- wolframite-type GaTaO4 in P2/c, +1% uniaxial strain along [100]: HSE calculated direct gap Eg,dir 5.378 eV
- Bi₂In₂S₃O₃ in P1, #1: r²SCAN average ε∞ 7.294, zero-frequency electronic refractive index (directional average) 2.701